Crystal	Space group	Theory	Computed energy gap [eV]
HfSSe	P3m1	rSCAN	0.9